DFT results

DFT-PBEsol predicts that Ta₂CrTiMn₂ in C2/m has a frequency of the lowest Γ-point optical mode (negative values denote imaginary frequencies) of 137.8 1/cm.

vdW-DF3-opt2 predicts that Cu₂CdGeTe₄ in I4̄2m has a frequency of the lowest Γ-point optical mode (negative values denote imaginary frequencies) of 37.82 1/cm.